Calculated properties

Crystal & System & Theory & Remark & Result \\
\hline
freestanding (111)-oriented ZrO2 thin film 8 cation layers thick, cut from the ferroelectric orthorhombic Pca2_1 phase & polar along c, each face carrying 4 × 2 F in place of 4 O per 46 Å² & one-shot HSE06 on r2SCAN+rVV10 orbitals and geometries & not checked against measurements; includes the effect of the field from its faces' net charge & excess energy normalised to surface area, averaged over both sides, taking the crystal and free HF and H2O at 0 K as zero -0.813 J m⁻²; formation energy relative to bulk monoclinic P21/c and gas-phase HF and H2O at 0 K -82.8 meV per cation; oxygen-to-fluorine substitution energy of the bare film per O replaced by 2 F (reactant HF, byproduct H2O, negative if favorable) -1.524 eV \\
freestanding (111)-oriented HfO2 thin film 5 cation layers thick, cut from the ferroelectric orthorhombic Pca2_1 phase & polar along c, each face carrying 2 H2O per 45 Å² surface cell & r2SCAN on r2SCAN+rVV10 geometries & not checked against measurements; includes the effect of the field from its faces' net charge & slab energy in excess of the bulk crystal and free H2O at 0 K, divided by the total area of both surfaces 0.474 J m⁻²; ΔE vs. bulk m-phase (P21/c) and free H2O at 0 K 194.7 meV per cation \\